Computed values

## HfSiC₂ in #186, ε_biax = +1.5% in the (0001) plane
DFT-LDA results
elastic strain energy: 6.059 meV atom⁻¹
direction-averaged in-plane stress σip (positive for tension): 5.012 GPa

## In₂AlScO₆ in #146, uniaxially strained by -3% along [0001]
PET-OMAD-S (machine-learned potential) results
elastic strain energy: 5.720 meV atom⁻¹
axial stress under uniaxial loading (tensile positive): -5.315 GPa